formula	space group	functional	result	lab value
potassium sulfocyanide (KSCN)	Pbcm	r2SCAN+rVV10	ρ_calc 2.00 g/cm^3; decomposition energy (negative if stable) 30 meV per atom; cohesive energy per atom 4.67 eV/atom	density = 1.886 g/cm³ (orthorhombic, 287 K)
InSiS3	R-3	r2SCAN+rVV10	average volume per atom 21.7 A^3/atom	-